Computed values

Crystal & Space group & Functional & Formation enthalpy [eV atom⁻¹] \\
\hline
ordered Ti0.5Hf0.5B & Amm2 & r²SCAN+rVV10 & -0.8 \\